Simulation summary

- MnIn2SnP4 (I-4): DFT-r2SCAN elastic shear modulus 31 GPa, Young's modulus 81 GPa
- OsCu$_3$Al$_4$ (Im-3m): DFT-PBE volume per atom 13.4 A^3/atom
- Th$_2$AuAl$_3$ (P6/mmm): DFT-r2SCAN volume per atom 23.5 A^3/atom
- TaO2F (P21/c): r2SCAN+rVV10 energy barrier for interlayer sliding 4.59 meV/Å²